rocksalt (RS) AlN supercell with substitutional doping of 8.33 Zn per 100 cations and 8.33 O per 100 anions, unstressed, disorder represented by a single Al44Zn4N44O4 quasirandom cell | r2SCAN+rVV10 | Q_Bader(Al), mean 2.55 e | Q_Bader(Zn), mean 1.23 e | Q_Bader(N), mean -2.50 e | Q_Bader(O), mean -1.73 e
tetragonal (P42/nmc) ZrO2 with Al on 3.12% of the cation sites, Ga on 3.12% of the cation sites and compensating vacancies on 1.56% of the O sites, stress-free, one quasi-random Zr30AlGaO63 cell | r2SCAN+rVV10 | Q_Bader(Al), mean 2.59 e | Q_Bader(Zr), mean 2.69 e | Q_Bader(Ga), mean 1.98 e | Q_Bader(O), mean -1.35 e
ZB Al0.67Sc0.33N containing 4.17% zinc and 4.17% titanium (cation basis), unstressed, disorder represented by a single Al28Sc16Ti2Zn2N48 quasirandom cell | r2SCAN+rVV10 | Q_Bader(Al), mean 2.48 e | Q_Bader(Sc), mean 1.86 e | Q_Bader(Zn), mean 1.05 e | Q_Bader(Ti), mean 2.02 e | Q_Bader(N), mean -2.20 e
AlN with the flat-layer hexagonal structure, held unbuckled, epitaxial constraint: wurtzite-phase (0001), biaxial strain +2% | r2SCAN+rVV10 | Q_Bader(Al), mean 2.53 e | Q_Bader(N), mean -2.53 e
wurtzite-type AlN containing Si at 6.25% of cation sites and charge-balancing cation vacancies at 2.08% of cation sites, (0001) film, biaxial strain ε = -2%, one quasi-random cation arrangement in an Al44Si3N48 cell | r2SCAN+rVV10 | Q_Bader(Al), mean 2.50 e | Q_Bader(Si), mean 3.17 e | Q_Bader(N), mean -2.49 e
Be-Hf co-doped wurtzite AlN with 4.17% Be and 4.17% Hf on the cation sites, unstressed, disorder represented by a single Al44Be2Hf2N48 quasirandom cell | r2SCAN+rVV10 | Q_Bader(Al), mean 2.50 e | Q_Bader(Be), mean 1.73 e | Q_Bader(Hf), mean 2.33 e | Q_Bader(N), mean -2.46 e
polar orthorhombic (Pca21) Hf0.5Zr0.5O2 with Al on 6.25% of the cation sites and compensating vacancies on 1.56% of the O sites, clamped to the polar phase's (001) plane at -1% biaxial strain, in its own lowest orientation, one quasi-random Hf15Zr15Al2O63 cell | r2SCAN+rVV10 | Q_Bader(Al), mean 2.60 e | Q_Bader(Hf), mean 2.73 e | Q_Bader(Zr), mean 2.68 e | Q_Bader(O), mean -1.37 e
layered hexagonal (held flat) Al0.67Sc0.33N with In on 2.08% of the cation sites, stress-free, one quasi-random Al31Sc16InN48 cell | r2SCAN+rVV10 | Q_Bader(Al), mean 2.51 e | Q_Bader(Sc), mean 1.88 e | Q_Bader(In), mean 1.56 e | Q_Bader(N), mean -2.28 e
Be-Zr co-doped wurtzite AlN with 12.5% Be and 12.5% Zr on the cation sites, unstressed, disorder represented by a single Al36Be6Zr6N48 quasirandom cell | r2SCAN+rVV10 | Q_Bader(Al), mean 2.50 e | Q_Bader(Zr), mean 2.30 e | Q_Bader(Be), mean 1.73 e | Q_Bader(N), mean -2.38 e
Pca2_1 HfO2 with 12.5 cat.% Al filling consecutive cation layers one by one along the a axis and compensating V_O on 3.12% of O sites, Hf28Al4O62 supercell, zero stress | r2SCAN+rVV10 | Q_Bader(Al), mean 2.59 e | Q_Bader(Hf), mean 2.73 e | Q_Bader(O), mean -1.40 e
Lu-doped layered hexagonal Al0.75Sc0.25N (8.33% of cation sites, layers held flat), unstressed, disorder represented by a single Al32Sc12Lu4N48 quasirandom cell | r2SCAN+rVV10 | Q_Bader(Al), mean 2.51 e | Q_Bader(Lu), mean 1.92 e | Q_Bader(Sc), mean 1.88 e | Q_Bader(N), mean -2.30 e
zincblende Al0.67Sc0.33N with 6.25% Si and 2.08% charge-compensating vacancies on the cation sublattice, unstressed, disorder represented by a single Al28Sc16Si3N48 quasirandom cell | r2SCAN+rVV10 | Q_Bader(Al), mean 2.48 e | Q_Bader(Sc), mean 1.87 e | Q_Bader(Si), mean 3.13 e | Q_Bader(N), mean -2.27 e